crystal & space group & case & method & calculated E_g^dir [eV] \\
\hline
La₂GeMoO₈ & I4̄, no. 82 & +1.6% (001) biaxial strain & revM06 & 6.160 \\
In₂Al₂PAs₃ & R3m, no. 160 & - & r2SCAN+D3(BJ)+SOC & 1.109 \\
Rb₂CaThSe₄ & P2/m, no. 10 & - & DD-PBE0 & 3.333 \\
MgCdSn₂P₄ & I4̄, no. 82 & - & HLE17 & 1.216 \\